hydroxylated α-cristobalite SiO$_2$(101) with 4.9 single silanols per nm², etch step (*O)2SiF2 + HF(g) + NH3(g) → (*O)SiF3 + *OH + NH3(g) (HF breaking the Si-O back bond, with NH3 as the proton's relay; once the site has reacted with 1 HF), 1.63 nm² cell
functional: transition-state theory on rev-vdW-DF2//r2SCAN+rVV10
remark: r2SCAN+rVV10 missed its lab check on barriers; a higher saddle may lie on the way; the products lie above the transition state
log10 of the rate constant of crossing the barrier in s⁻¹ (from the adsorbed state, 25 °C): 1.8
log10 of the rate constant of crossing the barrier in s⁻¹ (from the adsorbed state, 250 °C): 6.7
log10 of the rate constant of crossing the barrier in s⁻¹ (from the adsorbed state, 600 °C): 9.3